First-principles data

formula  system  theory  remark  result
carbon substituting for oxygen near the interface of amorphous HfO2 on amorphous InGaZn4O7  0.2 Å into the amorphous HfO2 from interface 1  HSE06  one site in one model; one charge is only metastable; includes a wider rearrangement of the stack; this method missed its lab check  E_t − E_v (0/-2), a-InGaZn4O7 3.29 eV
Ga_i point defect near the interface of a-Al2O3 on a-InGaZn4O7  0.2 Å into the amorphous Al2O3 from interface 1, bonded to 4 O at charge +3, bonded to 3 O + 2 Zn at charge +1  HISS  one site in one model; a metastable level in HSE06; not converged with the cell's size; the same calculation in HSE06 missed its lab check  E_t − E_v (+2/+1), a-InGaZn4O7 2.32 eV